With r2SCAN, we obtain for P on N's site in wurtzite AlN (P63mc) (charge 0) (remark: such values missed their lab check, which had only other elements) an aluminum 2p initial-state chemical shift in binding energy, referenced to the perfect lattice and averaged over the 3 atoms in the lower-valued of 2 distinct sets lying 2.2 Å from the centre of the defect of -0.27 eV, an initial-state ΔEB(Al 2p) w.r.t. perfect crystal (one atom at r = 2.2 Å from defect center, higher-valued of 2 site types at this r) of -0.12 eV and an initial-state shift in Al 2p core-electron binding energy (ΔCEBE) from its perfect-crystal value, for a single atom 3.1 Å from the defect center of 0.30 eV.
Calculations on a Niᵢ center in alpha-Al₂O₃ (charge 0) with r2SCAN (remark: such values missed their lab check, which had only other elements) yield an initial-state Al 2p ΔBE referenced to the defect-free host (1 atom, distance to defect center 2.2 Å, algebraic minimum over 2 nonequivalent sites at that distance) of -0.21 eV, an initial-state ΔEB(Al 2p) w.r.t. perfect crystal (one atom at r = 2.2 Å from defect center, higher-valued of 2 site types at this r) of -0.13 eV, an initial-state shift in Al 2p core-electron binding energy (ΔCEBE) from its perfect-crystal value, for a single atom 2.3 Å from the defect center of 0.03 eV, an initial-state Al 2p ΔBE referenced to the defect-free host (1 atom, distance to defect center 2.5 Å, algebraic minimum over 2 nonequivalent sites at that distance) of 0.08 eV, an initial-state ΔEB(Al 2p) w.r.t. perfect crystal (one atom at r = 2.5 Å from defect center, higher-valued of 2 site types at this r) of 0.16 eV and an initial-state shift in Al 2p core-electron binding energy (ΔCEBE) from its perfect-crystal value, for a single atom 3.1 Å from the defect center of 0.01 eV.